Relaxed structures from a DFT study of the reaction O-GaEt2* + N2O → O-GaEt(OEt)* + N2 (oxidant's insertion; following O-H* + GaEt3 → O-GaEt2* + C2H6; the grafted Ga is bonded to one O and one OH of the surface) on hydroxylated β-Ga2O3(010), with 5.8 terminal OH and 5.8 bridging OH per nm²

They can include metastable forms and reference structures, such as a clean host or a free molecule. Learned potentials proposed many of the starting structures, and made any amorphous part.

A slab (C4Ga49H41N2O89), relaxed in r2SCAN+rVV10 with the first 64 atoms held:
185
Lattice="11.595 0 0 -2.9132 11.8541 0 0 0 27.5" pbc="T T F"
H 0.086 2.013 6
H 5.876 2.017 6.003
H 3.481 5.823 6.08
H 9.279 5.826 6.08
H 0.776 6.104 6.14
H 6.575 6.106 6.142
H 3.143 9.469 6.338
H 8.938 9.467 6.337
O 2.661 6.245 6.366
O 8.458 6.245 6.366
O -0.102 5.953 6.536
O 5.697 5.956 6.538
O 2.764 10.25 6.752
O 8.56 10.249 6.75
O -0.211 1.915 6.909
O 5.583 1.913 6.912
H -0.789 7.461 7.334
H 5.008 7.463 7.335
H 4.661 0.448 7.402
H 10.461 0.448 7.402
H -1.98 11.414 7.382
H 3.818 11.414 7.382
H 4.384 3.201 7.571
H 10.173 3.206 7.567
Ga 0.117 4.928 8.009
Ga 5.914 4.929 8.009
Ga 2.827 6.977 7.999
Ga 8.624 6.977 8
O 1.466 0.061 8.066
O 7.262 0.062 8.067
O -1.32 7.886 8.054
O 4.476 7.888 8.054
O 1.3 11.826 8.138
O 7.098 11.827 8.137
O 1.547 3.789 8.156
O 7.344 3.789 8.156
O 4.306 3.982 8.152
O 10.102 3.982 8.155
O 1.374 8.075 8.206
O 7.172 8.075 8.206
Ga 1.709 9.922 8.244
Ga 7.506 9.922 8.244
Ga 1.116 1.959 8.26
Ga 6.912 1.959 8.261
Ga 2.921 4.041 9.534
Ga 8.717 4.042 9.535
Ga 4.236 1.048 9.644
Ga 10.034 1.049 9.644
O 2.686 2.036 9.598
O 8.483 2.036 9.598
O 0.06 5.902 9.586
O 5.857 5.903 9.587
O 2.857 5.961 9.554
O 8.654 5.961 9.554
Ga -0.03 7.827 9.558
Ga 5.768 7.827 9.558
O 0.17 9.834 9.603
O 5.967 9.835 9.604
Ga -1.381 10.825 9.586
Ga 4.416 10.825 9.586
O 2.834 9.941 9.747
O 8.632 9.941 9.747
O 0.026 1.931 9.768
O 5.823 1.93 9.769
O 4.153 3.978 11.049
O 9.949 3.987 11.046
O -1.296 7.88 11.045
O 4.506 7.877 11.04
O 1.544 3.848 11.137
O 7.34 3.854 11.127
Ga -0.031 4.841 11.072
Ga 5.762 4.846 11.08
Ga 2.897 7.004 11.068
Ga 8.694 6.996 11.085
O 1.328 8.014 11.14
O 7.127 8.008 11.141
O 4.275 0.042 11.185
O 10.073 0.046 11.184
Ga 1.329 1.873 11.22
Ga 7.128 1.874 11.214
Ga 1.548 9.986 11.21
Ga 7.349 9.988 11.211
O -1.399 11.817 11.154
O 4.394 11.817 11.152
O 8.576 2.065 12.643
Ga 2.998 4.039 12.572
Ga 8.779 4.057 12.557
O 0.054 5.909 12.573
O 5.846 5.894 12.594
O 2.814 5.953 12.579
O 8.616 5.972 12.614
Ga -0.144 7.819 12.574
Ga 5.678 7.807 12.566
O 5.895 9.791 12.641
Ga 4.353 1.06 12.724
Ga 10.154 1.069 12.722
O 0.178 1.92 12.744
O 5.96 1.935 12.739
O 2.78 2.06 12.658
O 0.085 9.798 12.652
O 2.708 9.937 12.744
O 8.507 9.936 12.743
Ga -1.482 10.815 12.706
Ga 4.326 10.802 12.696
O 4.293 3.996 14.02
O 10.092 4.017 13.988
O 4.385 7.851 14.001
O 7.431 3.907 14.143
Ga 0.086 4.899 14.092
Ga 5.875 4.893 14.134
Ga 2.802 6.962 14.111
O -1.425 7.834 14.059
O 4.285 0.03 14.249
O 10.062 0.032 14.236
Ga 7.221 1.916 14.22
O 1.632 3.901 14.187
Ga 8.592 6.916 14.206
O 1.244 7.949 14.156
O 7.043 7.937 14.198
Ga 1.44 9.955 14.223
Ga 7.236 9.955 14.224
O 4.373 11.841 14.224
Ga 1.43 1.898 14.259
O -1.41 11.83 14.254
Ga 3.205 4.013 15.55
Ga 9.008 4.018 15.506
Ga -0.272 7.842 15.53
Ga 5.481 7.847 15.535
O 2.837 2.16 15.624
O 8.598 2.175 15.611
O 2.821 5.905 15.636
O 0.077 5.965 15.624
O 0.044 9.688 15.59
O 5.805 9.716 15.559
O 0.074 1.914 15.665
O 5.908 1.971 15.739
O 5.872 5.941 15.673
O 8.659 5.871 15.743
O 8.534 9.929 15.718
Ga 4.265 1.037 15.805
Ga 10.027 1.032 15.793
O 2.738 9.903 15.755
Ga -1.4 10.804 15.79
Ga 4.38 10.83 15.769
H -0.05 2.739 16.187
H -0.398 5.403 16.297
H 3.377 6.426 16.305
H 6.477 1.605 16.449
H 5.34 5.445 16.363
H 2.186 10.341 16.449
H 8.008 10.333 16.448
O 10.463 3.98 16.751
O 4.284 7.593 16.936
O 4.293 4.303 17.025
H 3.683 8.34 17.029
O -1.283 7.689 17.162
H 6.943 8.677 17.227
O 1.523 11.846 17.279
O 4.393 11.849 17.278
O 7.269 11.844 17.263
H 4.74 3.517 17.35
Ga 8.633 6.663 17.496
O -1.21 11.451 17.463
H -1.295 8.524 17.647
H 0.63 11.693 17.645
H 0.945 0.125 17.74
H 10.225 4.016 17.682
O 1.497 7.807 17.668
H 6.4 11.729 17.678
H 3.557 11.737 17.755
H 7.943 3.524 17.856
C 7.327 8.038 18.022
N 1.391 6.734 18.159
H 6.464 7.514 18.443
H 6.72 4.593 18.534
N 1.28 5.715 18.616
C 7.714 4.173 18.712
H 8.728 9.6 18.673
C 8.751 5.285 18.921
H 9.745 4.882 19.143
C 7.954 8.947 19.089
H 7.211 9.608 19.542
H 7.635 3.508 19.577
H 8.48 5.838 19.828
H 8.41 8.372 19.901

A slab (C4Ga49H41N2O89), relaxed in r2SCAN+rVV10 with the first 64 atoms held:
185
Lattice="11.595 0 0 -2.9132 11.8541 0 0 0 27.5" pbc="T T F"
H 0.086 2.013 6
H 5.876 2.017 6.003
H 3.481 5.823 6.08
H 9.279 5.826 6.08
H 0.776 6.104 6.14
H 6.575 6.106 6.142
H 3.143 9.469 6.338
H 8.938 9.467 6.337
O 2.661 6.245 6.366
O 8.458 6.245 6.366
O -0.102 5.953 6.536
O 5.697 5.956 6.538
O 2.764 10.25 6.752
O 8.56 10.249 6.75
O -0.211 1.915 6.909
O 5.583 1.913 6.912
H -0.789 7.461 7.334
H 5.008 7.463 7.335
H 4.661 0.448 7.402
H 10.461 0.448 7.402
H -1.98 11.414 7.382
H 3.818 11.414 7.382
H 4.384 3.201 7.571
H 10.173 3.206 7.567
Ga 0.117 4.928 8.009
Ga 5.914 4.929 8.009
Ga 2.827 6.977 7.999
Ga 8.624 6.977 8
O 1.466 0.061 8.066
O 7.262 0.062 8.067
O -1.32 7.886 8.054
O 4.476 7.888 8.054
O 1.3 11.826 8.138
O 7.098 11.827 8.137
O 1.547 3.789 8.156
O 7.344 3.789 8.156
O 4.306 3.982 8.152
O 10.102 3.982 8.155
O 1.374 8.075 8.206
O 7.172 8.075 8.206
Ga 1.709 9.922 8.244
Ga 7.506 9.922 8.244
Ga 1.116 1.959 8.26
Ga 6.912 1.959 8.261
Ga 2.921 4.041 9.534
Ga 8.717 4.042 9.535
Ga 4.236 1.048 9.644
Ga 10.034 1.049 9.644
O 2.686 2.036 9.598
O 8.483 2.036 9.598
O 0.06 5.902 9.586
O 5.857 5.903 9.587
O 2.857 5.961 9.554
O 8.654 5.961 9.554
Ga -0.03 7.827 9.558
Ga 5.768 7.827 9.558
O 0.17 9.834 9.603
O 5.967 9.835 9.604
Ga -1.381 10.825 9.586
Ga 4.416 10.825 9.586
O 2.834 9.941 9.747
O 8.632 9.941 9.747
O 0.026 1.931 9.768
O 5.823 1.93 9.769
O 4.153 3.974 11.045
O 9.948 3.986 11.047
O -1.298 7.878 11.044
O 4.504 7.88 11.038
O 1.542 3.847 11.134
O 7.341 3.85 11.129
Ga -0.033 4.84 11.069
Ga 5.762 4.836 11.068
Ga 2.897 7.006 11.068
Ga 8.691 6.993 11.089
O 1.33 8.018 11.142
O 7.127 8.009 11.14
O 4.276 0.045 11.189
O 10.072 0.045 11.185
Ga 1.331 1.869 11.217
Ga 7.129 1.87 11.22
Ga 1.553 9.989 11.215
Ga 7.347 9.989 11.208
O -1.397 11.814 11.155
O 4.396 11.813 11.159
Ga 2.99 4.037 12.56
Ga 8.779 4.049 12.56
O 0.053 5.914 12.567
O 5.848 5.899 12.57
O 2.811 5.95 12.577
O 8.616 5.964 12.619
Ga -0.142 7.823 12.568
Ga 5.676 7.812 12.562
O 5.89 9.792 12.644
Ga 4.359 1.062 12.731
Ga 10.151 1.066 12.724
O 0.176 1.915 12.736
O 5.97 1.928 12.742
O 2.781 2.059 12.659
O 8.576 2.065 12.654
O 0.089 9.793 12.657
O 8.507 9.936 12.738
Ga -1.479 10.811 12.705
Ga 4.327 10.816 12.717
O 2.711 9.945 12.752
O 4.296 4.017 14.005
O 10.1 4.014 13.983
O 4.381 7.829 14.003
Ga 0.09 4.902 14.082
Ga 5.885 4.904 14.099
Ga 2.801 6.937 14.121
O -1.426 7.83 14.056
O 10.05 0.024 14.235
O 1.634 3.905 14.167
O 7.433 3.911 14.159
Ga 8.593 6.905 14.213
O 1.256 7.946 14.164
O 7.048 7.928 14.186
Ga 7.239 9.948 14.218
Ga 1.455 9.961 14.237
O 4.275 0.034 14.257
Ga 1.413 1.894 14.252
Ga 7.216 1.914 14.256
O -1.414 11.825 14.254
O 4.356 11.846 14.26
Ga 3.21 3.993 15.517
Ga 9.04 4.011 15.512
Ga -0.266 7.839 15.512
Ga 5.477 7.852 15.529
O 5.807 9.703 15.544
O 0.054 1.916 15.641
O 2.79 2.164 15.632
O 8.604 2.182 15.629
O 0.1 5.969 15.612
O 5.896 5.957 15.644
O 0.05 9.684 15.59
O 5.836 1.975 15.656
O 2.83 5.872 15.66
O 8.537 9.917 15.711
Ga 4.224 1.037 15.816
Ga 10.018 1.016 15.8
O 8.703 5.865 15.759
O 2.736 9.917 15.772
Ga -1.399 10.797 15.788
Ga 4.391 10.83 15.808
H -0.07 2.74 16.167
H 5.789 2.745 16.251
H -0.339 5.417 16.31
H 5.407 5.434 16.332
H 3.359 6.422 16.328
H 8.018 10.35 16.434
H 2.197 10.379 16.467
O 10.503 3.976 16.755
O 4.535 4.055 16.869
O 4.264 7.577 16.935
H 3.725 8.361 17.089
H 7.082 8.564 17.069
O -1.18 7.697 17.195
O 1.514 11.842 17.275
O 7.328 11.83 17.263
O 4.58 11.57 17.435
Ga 8.748 6.642 17.524
O -1.236 11.425 17.47
H -1.221 8.551 17.645
H 0.878 0.035 17.749
H 6.676 0.131 17.737
H 10.256 3.955 17.683
H 0.633 11.68 17.66
H 6.455 11.679 17.669
H 4.249 4.173 17.779
C 7.354 7.958 17.934
H 8.102 3.484 17.969
H 6.46 7.4 18.226
H 6.871 4.552 18.624
C 7.875 4.157 18.805
H 8.608 9.543 18.785
C 8.898 5.291 18.969
C 7.759 8.911 19.064
H 9.905 4.911 19.169
H 6.942 9.587 19.332
N 4.305 5.708 19.508
H 7.814 3.52 19.692
N 4.269 6.813 19.725
H 8.641 5.858 19.871
O 4.23 7.962 19.961
H 8.04 8.365 19.97

A slab (C4Ga49H41N2O89), relaxed in r2SCAN+rVV10 with the first 64 atoms held:
185
Lattice="11.595 0 0 -2.9132 11.8541 0 0 0 27.5" pbc="T T F"
H 0.086 2.013 6
H 5.876 2.017 6.003
H 3.481 5.823 6.08
H 9.279 5.826 6.08
H 0.776 6.104 6.14
H 6.575 6.106 6.142
H 3.143 9.469 6.338
H 8.938 9.467 6.337
O 2.661 6.245 6.366
O 8.458 6.245 6.366
O -0.102 5.953 6.536
O 5.697 5.956 6.538
O 2.764 10.25 6.752
O 8.56 10.249 6.75
O -0.211 1.915 6.909
O 5.583 1.913 6.912
H -0.789 7.461 7.334
H 5.008 7.463 7.335
H 4.661 0.448 7.402
H 10.461 0.448 7.402
H -1.98 11.414 7.382
H 3.818 11.414 7.382
H 4.384 3.201 7.571
H 10.173 3.206 7.567
Ga 0.117 4.928 8.009
Ga 5.914 4.929 8.009
Ga 2.827 6.977 7.999
Ga 8.624 6.977 8
O 1.466 0.061 8.066
O 7.262 0.062 8.067
O -1.32 7.886 8.054
O 4.476 7.888 8.054
O 1.3 11.826 8.138
O 7.098 11.827 8.137
O 1.547 3.789 8.156
O 7.344 3.789 8.156
O 4.306 3.982 8.152
O 10.102 3.982 8.155
O 1.374 8.075 8.206
O 7.172 8.075 8.206
Ga 1.709 9.922 8.244
Ga 7.506 9.922 8.244
Ga 1.116 1.959 8.26
Ga 6.912 1.959 8.261
Ga 2.921 4.041 9.534
Ga 8.717 4.042 9.535
Ga 4.236 1.048 9.644
Ga 10.034 1.049 9.644
O 2.686 2.036 9.598
O 8.483 2.036 9.598
O 0.06 5.902 9.586
O 5.857 5.903 9.587
O 2.857 5.961 9.554
O 8.654 5.961 9.554
Ga -0.03 7.827 9.558
Ga 5.768 7.827 9.558
O 0.17 9.834 9.603
O 5.967 9.835 9.604
Ga -1.381 10.825 9.586
Ga 4.416 10.825 9.586
O 2.834 9.941 9.747
O 8.632 9.941 9.747
O 0.026 1.931 9.768
O 5.823 1.93 9.769
O 4.152 3.975 11.046
O 9.948 3.985 11.047
O -1.298 7.879 11.043
O 4.504 7.88 11.038
O 1.542 3.847 11.134
O 7.34 3.85 11.129
Ga -0.034 4.84 11.069
Ga 5.762 4.837 11.069
Ga 2.896 7.006 11.067
Ga 8.692 6.995 11.086
O 1.329 8.017 11.141
O 7.126 8.01 11.139
O 4.275 0.046 11.189
O 10.073 0.046 11.185
Ga 1.33 1.87 11.218
Ga 7.128 1.869 11.22
Ga 1.552 9.99 11.214
Ga 7.347 9.99 11.209
O -1.398 11.814 11.155
O 4.396 11.813 11.159
Ga 2.989 4.039 12.561
Ga 8.779 4.049 12.559
O 0.053 5.912 12.567
O 5.846 5.897 12.572
O 2.811 5.953 12.577
O 8.614 5.964 12.614
Ga -0.14 7.822 12.568
Ga 5.676 7.812 12.561
O 5.89 9.793 12.644
Ga 4.356 1.063 12.733
Ga 10.151 1.066 12.726
O 0.175 1.919 12.739
O 5.969 1.926 12.741
O 2.779 2.06 12.66
O 8.576 2.064 12.654
O 0.088 9.794 12.656
O 8.507 9.935 12.739
Ga -1.48 10.811 12.706
Ga 4.325 10.814 12.717
O 2.71 9.942 12.75
O 4.289 4.013 14.008
O 10.094 4.024 13.988
O 4.387 7.833 14.006
Ga 0.087 4.906 14.087
Ga 5.88 4.895 14.098
Ga 2.803 6.949 14.117
O -1.424 7.828 14.053
O 10.051 0.027 14.238
O 1.631 3.909 14.173
O 7.431 3.908 14.157
Ga 8.594 6.908 14.204
O 1.25 7.944 14.162
O 7.048 7.929 14.183
Ga 1.451 9.96 14.236
Ga 7.239 9.952 14.219
O 4.273 0.033 14.257
Ga 1.41 1.893 14.255
Ga 7.216 1.909 14.255
O -1.418 11.824 14.254
O 4.356 11.841 14.261
Ga 3.196 3.996 15.519
Ga 9.024 4.018 15.512
Ga -0.271 7.838 15.516
Ga 5.496 7.848 15.524
O 5.813 9.701 15.548
O 0.047 1.922 15.644
O 5.83 1.977 15.65
O 2.786 2.162 15.631
O 8.599 2.183 15.628
O 5.901 5.942 15.641
O 0.101 5.965 15.625
O 0.047 9.682 15.593
O 2.85 5.889 15.655
O 8.539 9.911 15.71
Ga 4.22 1.035 15.818
Ga 10.013 1.019 15.804
O 8.683 5.877 15.752
O 2.738 9.898 15.755
Ga -1.401 10.795 15.791
Ga 4.387 10.818 15.807
H -0.065 2.743 16.174
H 5.788 2.745 16.247
H -0.376 5.405 16.299
H 5.412 5.451 16.347
H 3.417 6.427 16.306
H 8.016 10.329 16.437
H 2.202 10.327 16.467
O 10.482 3.993 16.756
O 4.502 4.057 16.889
O 4.339 7.526 16.956
O -1.223 7.685 17.176
H 3.829 8.299 17.221
H 6.973 8.675 17.242
O 7.315 11.831 17.266
O 1.522 11.852 17.281
O 4.562 11.553 17.437
Ga 8.681 6.674 17.504
O -1.232 11.456 17.459
H 0.884 0.073 17.733
H 6.65 0.103 17.733
H 10.241 4.001 17.686
H -1.216 8.515 17.668
H 0.643 11.687 17.669
H 6.441 11.681 17.669
H 4.164 4.019 17.787
H 8.02 3.507 17.907
C 7.374 8.046 18.036
N 1.585 7.431 18.209
N 1.613 6.309 18.28
O 1.637 5.131 18.352
H 6.782 4.587 18.529
H 6.522 7.517 18.472
C 7.775 4.179 18.739
H 8.78 9.612 18.662
C 8.803 5.302 18.937
C 8.009 8.964 19.09
H 9.8 4.905 19.159
H 7.268 9.63 19.541
H 7.682 3.537 19.62
H 8.532 5.861 19.84
H 8.47 8.396 19.904

A slab (C4Ga49H41N2O89), relaxed in r2SCAN+rVV10 with the first 64 atoms held:
185
Lattice="11.595 0 0 -2.9132 11.8541 0 0 0 27.5" pbc="T T F"
H 0.086 2.013 6
H 5.876 2.017 6.003
H 3.481 5.823 6.08
H 9.279 5.826 6.08
H 0.776 6.104 6.14
H 6.575 6.106 6.142
H 3.143 9.469 6.338
H 8.938 9.467 6.337
O 2.661 6.245 6.366
O 8.458 6.245 6.366
O -0.102 5.953 6.536
O 5.697 5.956 6.538
O 2.764 10.25 6.752
O 8.56 10.249 6.75
O -0.211 1.915 6.909
O 5.583 1.913 6.912
H -0.789 7.461 7.334
H 5.008 7.463 7.335
H 4.661 0.448 7.402
H 10.461 0.448 7.402
H -1.98 11.414 7.382
H 3.818 11.414 7.382
H 4.384 3.201 7.571
H 10.173 3.206 7.567
Ga 0.117 4.928 8.009
Ga 5.914 4.929 8.009
Ga 2.827 6.977 7.999
Ga 8.624 6.977 8
O 1.466 0.061 8.066
O 7.262 0.062 8.067
O -1.32 7.886 8.054
O 4.476 7.888 8.054
O 1.3 11.826 8.138
O 7.098 11.827 8.137
O 1.547 3.789 8.156
O 7.344 3.789 8.156
O 4.306 3.982 8.152
O 10.102 3.982 8.155
O 1.374 8.075 8.206
O 7.172 8.075 8.206
Ga 1.709 9.922 8.244
Ga 7.506 9.922 8.244
Ga 1.116 1.959 8.26
Ga 6.912 1.959 8.261
Ga 2.921 4.041 9.534
Ga 8.717 4.042 9.535
Ga 4.236 1.048 9.644
Ga 10.034 1.049 9.644
O 2.686 2.036 9.598
O 8.483 2.036 9.598
O 0.06 5.902 9.586
O 5.857 5.903 9.587
O 2.857 5.961 9.554
O 8.654 5.961 9.554
Ga -0.03 7.827 9.558
Ga 5.768 7.827 9.558
O 0.17 9.834 9.603
O 5.967 9.835 9.604
Ga -1.381 10.825 9.586
Ga 4.416 10.825 9.586
O 2.834 9.941 9.747
O 8.632 9.941 9.747
O 0.026 1.931 9.768
O 5.823 1.93 9.769
O 4.152 3.975 11.045
O 9.948 3.985 11.047
O -1.297 7.879 11.045
O 4.504 7.879 11.038
O 1.541 3.847 11.133
O 7.341 3.85 11.128
Ga -0.034 4.84 11.07
Ga 5.762 4.837 11.069
Ga 2.895 7.006 11.068
Ga 8.692 6.995 11.087
O 1.328 8.017 11.141
O 7.126 8.01 11.139
O 4.274 0.045 11.189
O 10.073 0.046 11.185
Ga 1.33 1.87 11.218
Ga 7.128 1.869 11.22
Ga 1.552 9.99 11.214
Ga 7.347 9.99 11.209
O -1.399 11.815 11.155
O 4.396 11.812 11.158
Ga 2.988 4.039 12.56
Ga 8.779 4.049 12.559
O 0.054 5.912 12.568
O 5.847 5.897 12.572
O 2.811 5.953 12.579
O 8.615 5.965 12.614
Ga -0.141 7.822 12.571
Ga 5.676 7.811 12.561
O 5.89 9.793 12.644
Ga 4.356 1.064 12.732
Ga 10.151 1.066 12.726
O 0.174 1.92 12.738
O 5.969 1.926 12.74
O 2.778 2.061 12.659
O 8.576 2.064 12.653
O 0.088 9.794 12.656
O 8.507 9.934 12.739
Ga -1.48 10.811 12.706
Ga 4.325 10.814 12.716
O 2.71 9.942 12.75
O 4.291 4.011 14.006
O 10.094 4.024 13.989
O 4.387 7.83 14.006
Ga 0.086 4.908 14.089
Ga 5.881 4.894 14.096
Ga 2.802 6.949 14.12
O -1.421 7.827 14.058
O 10.051 0.027 14.238
O 1.63 3.909 14.173
O 7.43 3.906 14.154
Ga 8.596 6.909 14.205
O 1.25 7.944 14.164
O 7.048 7.928 14.184
Ga 1.45 9.96 14.236
Ga 7.239 9.951 14.219
O 4.272 0.033 14.256
Ga 1.408 1.893 14.254
Ga 7.216 1.91 14.254
O -1.42 11.825 14.253
O 4.357 11.842 14.259
Ga 3.198 3.993 15.514
Ga 9.024 4.017 15.512
Ga -0.268 7.841 15.526
Ga 5.498 7.846 15.524
O 5.812 9.701 15.546
O 0.046 1.922 15.644
O 5.829 1.976 15.649
O 2.785 2.161 15.63
O 8.599 2.183 15.628
O 5.9 5.939 15.641
O 0.096 5.966 15.628
O 0.044 9.686 15.592
O 2.847 5.884 15.657
O 8.675 5.872 15.75
O 8.537 9.912 15.711
Ga 4.22 1.033 15.817
Ga 10.013 1.018 15.805
O 2.74 9.904 15.752
Ga -1.404 10.798 15.79
Ga 4.389 10.82 15.806
H -0.067 2.743 16.175
H 5.789 2.743 16.247
H -0.382 5.403 16.3
H 5.411 5.448 16.347
H 3.421 6.418 16.306
H 8.013 10.329 16.438
H 2.203 10.333 16.464
O 10.482 3.994 16.758
O 4.498 4.056 16.89
O 4.336 7.531 16.952
O -1.253 7.684 17.173
H 3.8 8.301 17.17
H 6.951 8.682 17.256
O 7.314 11.831 17.266
O 1.521 11.851 17.281
O 4.562 11.554 17.437
Ga 8.658 6.67 17.501
O -1.234 11.456 17.459
H 0.884 0.074 17.735
H 6.65 0.104 17.733
H 10.238 4.011 17.688
O 1.537 7.798 17.73
H -1.266 8.522 17.652
H 0.641 11.686 17.667
H 6.44 11.682 17.669
H 4.166 4.017 17.791
H 8.011 3.499 17.896
C 7.359 8.048 18.043
N 1.51 6.699 18.16
H 6.765 4.569 18.522
H 6.509 7.525 18.489
N 1.484 5.649 18.561
C 7.761 4.166 18.73
H 8.776 9.612 18.653
C 8.782 5.295 18.932
C 8.014 8.96 19.091
H 9.781 4.905 19.155
H 7.673 3.521 19.609
H 7.281 9.623 19.559
H 8.505 5.851 19.835
H 8.49 8.388 19.894

A slab (C4Ga49H41O89), relaxed in r2SCAN+rVV10 with the first 64 atoms held:
183
Lattice="11.595 0 0 -2.9132 11.8541 0 0 0 27.5" pbc="T T F"
H 0.086 2.013 6
H 5.876 2.017 6.003
H 3.481 5.823 6.08
H 9.279 5.826 6.08
H 0.776 6.104 6.14
H 6.575 6.106 6.142
H 3.143 9.469 6.338
H 8.938 9.467 6.337
O 2.661 6.245 6.366
O 8.458 6.245 6.366
O -0.102 5.953 6.536
O 5.697 5.956 6.538
O 2.764 10.25 6.752
O 8.56 10.249 6.75
O -0.211 1.915 6.909
O 5.583 1.913 6.912
H -0.789 7.461 7.334
H 5.008 7.463 7.335
H 4.661 0.448 7.402
H 10.461 0.448 7.402
H -1.98 11.414 7.382
H 3.818 11.414 7.382
H 4.384 3.201 7.571
H 10.173 3.206 7.567
Ga 0.117 4.928 8.009
Ga 5.914 4.929 8.009
Ga 2.827 6.977 7.999
Ga 8.624 6.977 8
O 1.466 0.061 8.066
O 7.262 0.062 8.067
O -1.32 7.886 8.054
O 4.476 7.888 8.054
O 1.3 11.826 8.138
O 7.098 11.827 8.137
O 1.547 3.789 8.156
O 7.344 3.789 8.156
O 4.306 3.982 8.152
O 10.102 3.982 8.155
O 1.374 8.075 8.206
O 7.172 8.075 8.206
Ga 1.709 9.922 8.244
Ga 7.506 9.922 8.244
Ga 1.116 1.959 8.26
Ga 6.912 1.959 8.261
Ga 2.921 4.041 9.534
Ga 8.717 4.042 9.535
Ga 4.236 1.048 9.644
Ga 10.034 1.049 9.644
O 2.686 2.036 9.598
O 8.483 2.036 9.598
O 0.06 5.902 9.586
O 5.857 5.903 9.587
O 2.857 5.961 9.554
O 8.654 5.961 9.554
Ga -0.03 7.827 9.558
Ga 5.768 7.827 9.558
O 0.17 9.834 9.603
O 5.967 9.835 9.604
Ga -1.381 10.825 9.586
Ga 4.416 10.825 9.586
O 2.834 9.941 9.747
O 8.632 9.941 9.747
O 0.026 1.931 9.768
O 5.823 1.93 9.769
O 4.152 3.974 11.046
O 9.946 3.983 11.047
O -1.299 7.883 11.039
O 4.505 7.88 11.039
O 1.54 3.845 11.134
O 7.339 3.849 11.131
Ga -0.036 4.838 11.068
Ga 5.762 4.838 11.07
Ga 2.897 7.005 11.069
Ga 8.692 6.998 11.081
O 1.33 8.018 11.139
O 7.126 8.012 11.14
O 4.276 0.047 11.189
O 10.073 0.047 11.188
Ga 1.329 1.868 11.221
Ga 7.128 1.869 11.221
Ga 1.552 9.993 11.212
Ga 7.347 9.992 11.21
O -1.399 11.813 11.156
O 4.396 11.813 11.158
Ga 2.988 4.035 12.56
Ga 8.777 4.046 12.562
O 0.052 5.913 12.563
O 5.846 5.897 12.575
O 2.811 5.95 12.578
O 8.613 5.964 12.605
Ga -0.137 7.824 12.558
Ga 5.677 7.812 12.562
O 5.89 9.795 12.649
Ga 4.358 1.068 12.73
Ga 10.148 1.06 12.735
O 0.174 1.912 12.745
O 5.972 1.927 12.745
O 2.778 2.059 12.66
O 8.575 2.06 12.655
O 0.089 9.797 12.653
O 2.711 9.945 12.748
O 8.506 9.936 12.742
Ga -1.48 10.813 12.71
Ga 4.326 10.817 12.716
O 4.291 4.015 14.009
O 10.092 4.021 13.98
O -1.422 7.838 14.04
O 4.379 7.836 14.003
Ga 0.084 4.901 14.08
Ga 5.885 4.894 14.101
Ga 2.802 6.94 14.121
O 1.63 3.905 14.167
O 7.437 3.912 14.167
Ga 8.595 6.917 14.184
O 1.257 7.946 14.153
O 7.043 7.928 14.179
Ga 7.237 9.948 14.224
Ga 1.455 9.965 14.231
O 4.27 0.036 14.253
O 10.057 0.024 14.251
Ga 1.401 1.891 14.264
Ga 7.224 1.912 14.26
O -1.425 11.82 14.266
O 4.362 11.84 14.263
Ga 3.191 3.994 15.512
Ga 9.059 4.014 15.533
Ga -0.253 7.833 15.491
Ga 5.475 7.847 15.524
O 2.782 2.16 15.633
O 8.604 2.179 15.626
O 5.896 5.949 15.643
O 0.097 5.965 15.608
O 0.054 9.68 15.585
O 5.818 9.692 15.568
O 0.041 1.938 15.66
O 5.833 1.971 15.654
O 2.833 5.881 15.66
O 8.694 5.9 15.741
O 8.535 9.883 15.721
Ga 4.219 1.036 15.813
Ga 10.017 1.02 15.821
O 2.738 9.911 15.757
Ga -1.406 10.777 15.792
Ga 4.394 10.818 15.809
H -0.061 2.741 16.22
H 5.792 2.739 16.25
H -0.354 5.382 16.289
H 5.39 5.459 16.339
H 3.361 6.414 16.338
H 8.012 10.319 16.441
H 2.201 10.355 16.46
O 10.469 4.005 16.788
O 4.497 4.058 16.879
O 4.329 7.534 16.965
O -1.2 7.723 17.16
H 3.852 8.318 17.257
O 1.507 11.849 17.277
O 7.325 11.805 17.265
Ga 8.729 6.744 17.438
H 6.967 8.611 17.398
O 4.57 11.551 17.441
O -1.243 11.402 17.476
H 10.136 4.365 17.649
H 6.669 0.125 17.73
H -1.178 8.553 17.653
H 0.625 11.681 17.659
H 6.454 11.66 17.674
H 0.87 0.011 17.758
H 4.183 4.037 17.787
H 6.886 4.303 17.879
C 7.374 7.948 18.163
H 8.042 3.007 18.26
H 6.534 7.354 18.533
O 9.257 5.412 18.598
C 7.431 3.806 18.689
H 8.74 9.488 18.911
H 6.69 3.344 19.347
C 7.973 8.803 19.286
C 8.288 4.811 19.441
H 7.207 9.425 19.757
H 7.647 5.578 19.897
H 8.429 8.19 20.068
H 8.821 4.313 20.258
